Simulation summary

formula & symmetry & functional & offset of the lowest direct gap above the band gap computed with DD-r²SCANH [eV] \\
\hline
Ca$_{2}$InSbN$_{4}$ & Pmn2$_{1}$, No. 31 & DD-r2SCANH with spin-orbit coupling & 0.02 \\